According to RPBE ΔSCF on r2SCAN+rVV10 geometries, a surface Mo atom (bonded to 10 Mo, and to Si of the adsorbate; level with the adsorbate-free surface's top heavy atom) beside reacted SiF4 (split into F3Si (on Mo) and F (on Mo)) on clean Mo(110) surface (surface coverage 0.89 nm⁻²) (remark: its lab check passed, but had no case like this; other products may be lower) has a core-level Mo 3d5/2 binding energy (from the Fermi level, calibrated to one measured line) of 227.49 eV and a core-level Mo 3d5/2 binding-energy shift (relative to the substrate's own line) of -0.40 eV.